{"compound": "Ho2UO6", "space_group": "Immm", "method": "r2SCAN meta-GGA", "m_h* along a [m_0]": 1.0, "hole effective mass along b [m_0]": 1.7, "effective mass of holes in the c direction [m_0]": 2.0}
{"compound": "triclinic C16H24Cl2N2O4", "space_group": "#2", "method": "r2SCAN+rVV10", "hole eff. mass (2° from a) [m_0]": 21}
{"compound": "monoclinic NpNaK2Br8", "space_group": "#10", "method": "r2SCAN+rVV10", "effective mass of holes in the c direction [m_0]": 6.9}
{"compound": "tetragonal LiNaKPS4", "space_group": "#82", "method": "r2SCAN meta-GGA", "hole effective mass m_h* in the (001) plane [m_0]": 2.7, "effective mass of holes in the c direction [m_0]": 1.8}
{"compound": "monoclinic UTlK2Br8", "space_group": "#10", "method": "r2SCAN+U", "hole effective mass along b [m_0]": 1.1, "hole eff. mass (5° from [101]) [m_0]": 7.1}
{"compound": "Na2Ca2(CO3)3", "space_group": "Amm2", "method": "r2SCAN meta-GGA", "m_h* along a [m_0]": 1.5, "effective mass of holes in the c direction [m_0]": 5.0, "hole effective mass along b [m_0]": 7.0}
{"compound": "monoclinic V2PaK3O8", "space_group": "#12", "method": "r2SCAN meta-GGA", "hole eff. mass (10° from a) [m_0]": 8.6, "hole effective mass along b [m_0]": 9.8, "effective mass of holes at 10° to the ab-plane normal [m_0]": 25}
{"compound": "monoclinic C16H13Cl2N3S", "space_group": "#15", "method": "r2SCAN+rVV10", "hole eff. mass (3° from a) [m_0]": 34}
{"compound": "tetragonal Cu3ErPb2Sr2O8", "space_group": "#123", "method": "r2SCAN meta-GGA", "hole effective mass m_h* in the (001) plane [m_0]": 0.38}
{"compound": "triclinic NaMg2(SO3)2(OH)·H2O", "space_group": "#2", "method": "r2SCAN+rVV10", "hole eff. mass (2° from [111]) [m_0]": 1.3, "hole eff. mass (11° from a) [m_0]": 10, "hole eff. mass (15° from [01−1]) [m_0]": 43}
{"compound": "Na3NdY2S6", "space_group": "C2/m", "method": "r2SCAN meta-GGA", "effective mass of holes at 2° to the ab-plane normal [m_0]": 1.4, "hole mass transverse to that direction [m_0]": 1.3}
{"compound": "triclinic MnTlGe2Br8", "space_group": "#2", "method": "r2SCAN+U+rVV10", "hole eff. mass (23° from [1−11]) [m_0]": 0.87, "hole eff. mass (13° from [11−1]) [m_0]": 1.1, "hole eff. mass (25° from [011]) [m_0]": 1.4}